r2SCAN gives K5UO6 (C2/m) a hole effective mass at 6 degrees from the direction perpendicular to the ab plane of 22 m₀ and a hole eff. mass (b direction) of 28 m₀.
r²SCAN+U gives CrMn3P6Te2O24 (P1) an effective mass of holes at an angle of 2° to [101] of 16 m₀.